| Crystal | Case | Functional | Remark | l = 0 component of the spin population in the atom's PAW augmentation sphere [electrons] | p-orbital spin population in the atom's PAW sphere [electrons] | d contribution to the atomic spin moment inside the PAW sphere [electrons] |
|---|---|---|---|---|---|---|
| amorphous InGaZnO₄ with a low mass density of 5.24 g cm⁻³ | In atom (neighbours O at 2.11, 2.14, 2.16, 2.17, 2.25 and 2.30 Å; nearest metal Zn at 3.06 Å; 2.96 Å from the defect) at interstitial H (charge 0; as H on metal; nearest metals Zn at 1.8 Å, In at 2.7 Å, In at 3.0 Å, Zn at 3.4 Å and Zn at 3.5 Å) | LAK on r2SCAN geometries | a learned potential made the glass; this form is never the stable one in HSE06 | -0.001 | -0.002 | -0.001 |